Simulation summary

| Crystal | System | Theory | Remark | Result |
|---|---|---|---|---|
| Si-Si bond oxidation by Br₂ in water (silicon cluster model Si(SiH₃)F₂-SiH₃) | 3 further explicit waters, etchant at 1 mol/L, one-step oxidation | r2SCAN-D4/SMD//B3LYP-D4 | this method missed its lab check | reactant-complex free energy at 25 °C, referenced to the free reactants 26.0 kJ/mol; Gibbs energy of the transition state relative to the separated reactants (Si-O forms, Si-Br forms, Si-Si breaks, Br-Br breaks and H transfer, 25 °C) 63.5 kJ/mol; Gibbs energy ΔG of the post-reactive complex relative to the reactants at infinite separation (25 °C) -325.1 kJ/mol |
| aqueous-phase water attack that cleaves the Si-O bond of a low-k carbon-doped oxide model (the Si(CH₃)₃-OSiH₃ cluster) | 3 further explicit waters, in pure water, direct path with no adduct | LC-ωPBE-D3(BJ)/SMD//B3LYP-D4 | this method missed its lab check | reactant-complex free energy at 25 °C, referenced to the free reactants 22.0 kJ/mol; Gibbs energy of activation Δ‡G at 25 °C referenced to the separated reactants (Si–O bond making and breaking, 4 hydrogen transfers) 151.3 kJ/mol; Gibbs energy ΔG of the post-reactive complex relative to the reactants at infinite separation (25 °C) 31.2 kJ/mol |
| H₂SO₄-promoted Si–N hydrolysis of the silicon nitride model cluster Si(NH₂)₃-N(SiH₃)₂ in water | 3 further explicit waters, etchant at 1 mol/L, its parts already together, associative path | ωB97M-V/SMD//B3LYP-D4 | this method missed its lab check | reactant-complex free energy at 25 °C, referenced to the free reactants -19.9 kJ/mol; ΔG‡(TS1) vs. separated reactants (Si–O formation, 25 °C) -15.5 kJ/mol; ΔG of the first intermediate (adduct) vs. separated reactants at 25 °C -37.2 kJ/mol; ΔG of the second intermediate vs. separated reactants (adduct, 25 °C) -90.4 kJ/mol; ΔG‡ for H transfer via TS3 measured from the separated reactants at 25 °C -40.7 kJ/mol; Gibbs free energy change for forming the third intermediate (adduct) from the isolated reactants at 25 °C -43.3 kJ/mol |
| the aqueous cleavage of the Si-O bond of Si(CH3)3-OSi(OH)3 (a cluster model of a silylated oxide or low-k film) by HF2⁻ | 3 further explicit waters, etchant at 1 mol/L, associative path | PBE0-D3(BJ)/SMD//B3LYP-D4 | this method missed its lab check | reactant-complex free energy at 25 °C, referenced to the free reactants 6.1 kJ/mol; ΔG(INT) vs. separated reactants (adduct, 25 °C) 89.6 kJ/mol; Gibbs energy ΔG of the post-reactive complex relative to the reactants at infinite separation (25 °C) 15.1 kJ/mol |
| Si–N bond cleavage in the silicon nitride cluster model Si(NHSiH₃)₂(OH)-NHSiH₃ by HF with HCl in aqueous solution | 3 further explicit waters, etchant at 1 mol/L, its parts already together, associative path | PBE0-D3(BJ)/SMD//B3LYP-D4 | this method missed its lab check | reactant-complex free energy at 25 °C, referenced to the free reactants -3.9 kJ/mol; Gibbs free energy of the first transition state (Si-F bond formation and 2 H transfers) relative to the separated reactants at 25 °C 36.4 kJ/mol; ΔG of the first intermediate (adduct) vs. separated reactants at 25 °C -9.0 kJ/mol; ΔG of the second intermediate vs. separated reactants (adduct, 25 °C) -28.6 kJ/mol; relative Gibbs energy of TS3 (Si-N scission, 25 °C, separated reactants = 0) -21.4 kJ/mol; Gibbs energy ΔG of the post-reactive complex relative to the reactants at infinite separation (25 °C) -63.0 kJ/mol |
| HF-promoted aqueous hydrolysis of the B–O bond in the borosilicate glass model cluster B(OH)₂–OSi(OH)₃ | 3 further explicit waters, etchant at 1 mol/L, associative path | ωB97M-V/C-PCM//B3LYP-D4 | this method missed its lab check | reactant-complex free energy at 25 °C, referenced to the free reactants 17.9 kJ/mol; ΔG‡(TS1) vs. separated reactants (B–O formation, 25 °C) 58.7 kJ/mol; ΔG(INT) vs. separated reactants (adduct, 25 °C) 55.7 kJ/mol; ΔG(separated reactants → TS2) for B–O bond cleavage with 3 transfers of H at 25 °C 65.2 kJ/mol; Gibbs energy ΔG of the post-reactive complex relative to the reactants at infinite separation (25 °C) 29.9 kJ/mol |
| H₃PO₄-promoted Si–N hydrolysis of the silicon nitride model cluster Si(NH₂)₂F-NH₂ in water | 3 further explicit waters, etchant at 1 mol/L, associative path | LC-ωPBE-D3(BJ)/SMD//B3LYP-D4 | this method missed its lab check | reactant-complex free energy at 25 °C, referenced to the free reactants 3.3 kJ/mol; ΔG‡(TS1) vs. separated reactants (Si–O formation, 25 °C) 15.1 kJ/mol; ΔG of the first intermediate (adduct) vs. separated reactants at 25 °C -8.1 kJ/mol; ΔG of the second intermediate vs. separated reactants (adduct, 25 °C) -4.9 kJ/mol; Gibbs free energy of TS2 (2 H transfers) relative to the separated reactants at 25 °C -8.2 kJ/mol; Gibbs free energy change for forming the third intermediate (adduct) from the isolated reactants at 25 °C -74.8 kJ/mol |
| the aqueous cleavage of the Si-Si bond of SiH2(SiH3)-SiH3 (a cluster model of silicon) by HF | no further explicit waters, etchant at 1 mol/L, direct path with no adduct | LC-ωPBE-D3(BJ)/SMD//B3LYP-D4 | this method missed its lab check | reactant-complex free energy at 25 °C, referenced to the free reactants 19.5 kJ/mol; Gibbs energy of the transition state relative to the separated reactants (Si-F forms, Si-Si breaks and H transfer, 25 °C) 191.7 kJ/mol; Gibbs energy ΔG of the post-reactive complex relative to the reactants at infinite separation (25 °C) -67.6 kJ/mol |
| aqueous cleavage of the Si-C bond of Si(OH)3-CH=CH2 (a cluster model of a low-k film, as made or after a plasma) by HF | 3 further explicit waters, etchant at 1 mol/L, associative path | r2SCAN-D4/SMD//B3LYP-D4 | this method missed its lab check | reactant-complex free energy at 25 °C, referenced to the free reactants 11.6 kJ/mol; free energy of TS1 (Si–F formation with H transfer) relative to the isolated reactants at 25 °C 55.1 kJ/mol; ΔG(INT) vs. separated reactants (adduct, 25 °C) 48.7 kJ/mol; ΔG of TS2 vs. separated reactants (Si–C cleavage + H transfer, 25 °C) 111.8 kJ/mol; Gibbs energy ΔG of the post-reactive complex relative to the reactants at infinite separation (25 °C) -99.8 kJ/mol |
| Mo–O bond cleavage in MoO₂(OH)-OMoO₂OH (a cluster model of MoO₃) by HF₂⁻ in aqueous solution | 3 further explicit waters, etchant at 1 mol/L, a path on which the metal first binds the new group | PBE0-D3(BJ)/SMD//B3LYP-D4 | this method missed its lab check; includes the metal's uptake of water; the metal may hold too few waters; forms with a further bridge, which can be much lower, were left out | reactant-complex free energy at 25 °C, referenced to the free reactants -29.2 kJ/mol; free energy of TS1 (Mo–F formation with H transfer) relative to the isolated reactants at 25 °C -8.1 kJ/mol; Gibbs free energy at 25 °C of intermediate Int1 (after the metal binds a new ligand other than water, before bond cleavage) referenced to the infinitely separated reactants -26.5 kJ/mol; ΔG(TS2, Mo–F formation + H transfer) vs. separated reactants at 25 °C -16.0 kJ/mol; ΔG(IM2) relative to isolated reactants (bond unbroken, new metal-bound group other than H₂O, T = 25 °C) -37.6 kJ/mol; Gibbs energy ΔG of the post-reactive complex relative to the reactants at infinite separation (25 °C) -18.7 kJ/mol |
| Ge-H bond scission by HF in Ge(GeH₃)F₂-H (a Ge model cluster) in water | 3 further explicit waters, etchant at 1 mol/L, associative path | LC-ωPBE-D3(BJ)/SMD//B3LYP-D4 | this method missed its lab check | reactant-complex free energy at 25 °C, referenced to the free reactants 30.3 kJ/mol; free energy of TS1 (Ge–F formation with H transfer) relative to the isolated reactants at 25 °C 29.0 kJ/mol; ΔG(INT) vs. separated reactants (adduct, 25 °C) 28.0 kJ/mol; free energy of the second transition state (Ge–H bond breaking and hydrogen transfer) with respect to the isolated reactants at 25 °C 124.4 kJ/mol; Gibbs energy ΔG of the post-reactive complex relative to the reactants at infinite separation (25 °C) 1.5 kJ/mol |
| aqueous oxidation of the Si-Si bond of Si(OSiH3)(SiH3)(OH)-SiH3 (a cluster model of silicon with oxygen) by HO2⁻ | 3 further explicit waters, etchant at 1 mol/L, multistep oxidation | ωB97M-V/C-PCM//B3LYP-D4 | this method missed its lab check | reactant-complex free energy at 25 °C, referenced to the free reactants -20.4 kJ/mol; ΔG‡(TS1) vs. separated reactants (Si–O formation, 25 °C) 7.9 kJ/mol; ΔG(INT) vs. separated reactants (adduct, 25 °C) -20.0 kJ/mol; ΔG(TS2) vs. separated reactants (Si–O formation, Si–Si and O–O scission, H transfer, 25 °C) 3.2 kJ/mol; Gibbs energy ΔG of the post-reactive complex relative to the reactants at infinite separation (25 °C) -568.9 kJ/mol |
| Si–Ge oxidation by H₂O₂(aq) in SiGe modeled as the SiF₃-GeH₃ cluster | 3 further explicit waters, etchant at 1 mol/L, multistep oxidation | ωB97M-V/C-PCM//B3LYP-D4 | this method missed its lab check | reactant-complex free energy at 25 °C, referenced to the free reactants 26.5 kJ/mol; free energy of TS1 (Si–O formation with H transfer) relative to the isolated reactants at 25 °C 36.7 kJ/mol; ΔG(INT) vs. separated reactants (adduct, 25 °C) 42.5 kJ/mol; ΔG(TS2) vs. separated reactants (Ge–O forming, Si–Ge and O–O breaking, H transfer, 25 °C) 68.3 kJ/mol; Gibbs energy ΔG of the post-reactive complex relative to the reactants at infinite separation (25 °C) -444.0 kJ/mol |
| nucleophilic cleavage by F⁻ of the Si–N bond in the Si(OH)₃-NHSiH₃ cluster model of Si3N4 in aqueous media | no further explicit waters, etchant at 1 mol/L, associative path | LC-ωPBE-D3(BJ)/SMD//B3LYP-D4 | this method missed its lab check; with so few waters the separated reactants lie too high, so the etchant seems too reactive | reactant-complex free energy at 25 °C, referenced to the free reactants -34.1 kJ/mol; ΔG‡(TS1) vs. separated reactants (Si–F formation, 25 °C) -9.7 kJ/mol; ΔG(INT) vs. separated reactants (adduct, 25 °C) -39.0 kJ/mol; ΔG(TS2, Si–N cleavage + H transfer) vs. separated reactants at 25 °C 47.0 kJ/mol; Gibbs energy ΔG of the post-reactive complex relative to the reactants at infinite separation (25 °C) -42.1 kJ/mol |
| aqueous cleavage of the Si-O bond of Si(CH3)3-OSi(OH)3 (a cluster model of a silylated oxide or low-k film) by H3PO4 | 3 further explicit waters, etchant at 1 mol/L, direct path with no adduct | ωB97M-V/C-PCM//B3LYP-D4 | this method missed its lab check | reactant-complex free energy at 25 °C, referenced to the free reactants 16.0 kJ/mol; Gibbs energy of the transition state relative to the separated reactants (Si-O forms, Si-O breaks and H transfer, 25 °C) 108.1 kJ/mol; Gibbs energy ΔG of the post-reactive complex relative to the reactants at infinite separation (25 °C) 20.2 kJ/mol |
| hydrolysis of the Si–N bond in the silicon nitride cluster model Si(OH)₃-NH₂ by water in aqueous solution | 1 further explicit water, in pure water, associative path | ωB97M-V/C-PCM//B3LYP-D4 | this method missed its lab check | reactant-complex free energy at 25 °C, referenced to the free reactants 11.5 kJ/mol; Gibbs free energy of the first transition state (Si-O bond formation and 2 H transfers) relative to the separated reactants at 25 °C 72.3 kJ/mol; ΔG(INT) vs. separated reactants (adduct, 25 °C) -4.3 kJ/mol; relative free energy of TS2 at 25 °C (Si-N cleavage, separated reactants taken as zero) 0.4 kJ/mol; Gibbs energy ΔG of the post-reactive complex relative to the reactants at infinite separation (25 °C) -38.6 kJ/mol |